{"compound": "F-decorated O vacancy near the interface of amorphous HfO2 on amorphous SiO2", "system": "at a depth of 5.5 Å in amorphous SiO2 from interface 1", "method": "hybrid DFT (HSE06)", "remark": "one site in one model; this method missed its lab check", "isotropic 29Si hyperfine splitting constant of the atom bearing the most spin density, in the 0 charge state [MHz]": -1059.8}
{"compound": "a Si vacancy near the interface of Si4O5N2 on Si(001)", "system": "1.0 Å into the Si from interface 1, at a site bonded to 1 O + 3 Si", "method": "hybrid DFT (HSE06)", "remark": "one site in one model; this method missed its lab check", "isotropic 29Si hyperfine splitting constant of the atom bearing the most spin density, in the -1 charge state [MHz]": -391.7}